Experiment gives Ta (Im-3m) a shear modulus of 68.9 GPa (fiber). Experiment gives Ta (body-centered cubic, Im-3m) a Young's modulus of 186 GPa (298 K).
Q: What does DFT (r2SCAN) give for Ta [#62]?
A: The modulus of elasticity in shear is 54 GPa and the E-modulus is 148 GPa.

Task: estimate the hybrid DFT (HSE06) result for Mg2Sc2Ti2O9 [#165].
Answer: calculated band gap 5.58 eV

Task: estimate the DFT (r2SCAN) result for La11Rh4In9 [#65].
Answer: magnetic moment per atom 0.00 Bohr magnetons per atom

Q: What does r²SCAN+rVV10 give for GeSbO3(AsO4) [P21]?
A: The modulus of elasticity in shear is 34 GPa and the E-modulus is 86 GPa.

Task: estimate the r²SCANh result for Cd2Zn3I8 [#11].
Answer: calculated band gap 3.20 eV

Q: What does vdW-DF-cx give for Hf2Bi2N [#139]?
A: The E_form is -0.52 eV/atom.

Q: What does DFT (r2SCAN) give for Rb6Al3H4F11 [Pmm2]?
A: The crystal density is 2.90 g/cc, the energy above the lowest-energy combination of other phases is 20 meV/atom and the cohesive energy per atom is 4.08 eV/atom.

Experimentally, AgGaTe2 (I-42d) has a formation enthalpy of -140.2 kJ/mol.
Task: estimate the r²SCAN+rVV10 result for AgGaTe2 [#115].
Answer: E_form -0.27 eV/atom

Task: estimate the DFT (r2SCAN) result for La2HfO5 [#62].
Answer: E_form -3.77 eV/atom

Task: estimate the DFT (r2SCAN) result for the (0 0 1) surface plane of Li2Sc3Zr5N9 [#10].
Answer: WF 1.45 eV

Task: estimate the an optimally tuned hybrid (PBE-based) result for Na2LiBiO4 [#13].
Answer: tuned short-range Fock exchange fraction α 24.2 % and quadratic spread of the Wannier function used to tune the functional 0.96 Å²

Q: What does DFT-PBEsol give for MnIrTe4 [#164]?
A: The E_form is -0.20 eV/atom.

Q: What does DFT (r2SCAN) give for Cr4ZrN5 [#12]?
A: The magnetic moment per atom is 0.00 Bohr magnetons per atom.

Q: What does DFT (r2SCAN) give for the (1 1 0) surface plane of ordered inverse spinel MgGa2O4 [#91]?
A: The Ead (intact CH4, r2SCAN) is -0.14 eV.

Q: What does HSE06 (on a learned potential's structures, which DFT didn't relax again where its forces were small, with any size correction from that potential's own relaxations, and in HSE06's lattice) give for Ba4Sc2Si2O11 [#166] (ion: H, by: interstitial, directions: 1)?
A: The hydrogen interstitial migration energy along the most favorable pathway (HSE06) is 0.65 eV.

Task: estimate the r²SCAN+rVV10 result for Ca3TeO6 [#148].
Answer: mean atomic volume 13.9 A^3/atom

Q: What does r²SCAN+U give for Al4Mo2O9 [#165]?
A: The largest site-resolved magnetic moment is 1.60 Bohr magnetons, the magnetization is 0.00 T and the ferromagnetic stabilization energy relative to the lowest competing magnetic order is -580 meV per magnetic atom.

Q: What does DD-r²SCANH with spin-orbit coupling give for Nb2Mo2O11 [#44]?
A: The DD-r2SCANH minimum direct gap minus fundamental gap is 0.83 eV.

Q: What does r²SCAN+rVV10 give for NaLiCN2 [P4/nmm]?
A: The E_form is -0.70 eV/atom.

Q: What does DFT (r2SCAN) give for Sc4N3H3 [#164]?
A: The compression modulus is 139 GPa.

Q: What does r²SCAN+rVV10 give for Bi2ScO4I [#123]?
A: The E_form is -2.04 eV/atom.

Task: estimate the DFT (r2SCAN) result for NaLaCo2O5 [#11].
Answer: compression modulus 157 GPa

Task: estimate the DFT (r2SCAN) result for TaNbPb [P4/nmm].
Answer: calculated band gap 0.00 eV

Q: What does DFT (r2SCAN) give for Ta2MoSn [P4/nmm]?
A: The magnetic moment per atom is 0.00 Bohr magnetons per atom.